Calculated properties

| compound | space group | case | method | result |
|---|---|---|---|---|
| CaZrGe2O7 | C2 | - | r2SCAN | elongation of the Wulff shape 1.069 |
| ScTi2N | Cmmm | (021) surface plane | r2SCAN | work function 3.19 eV |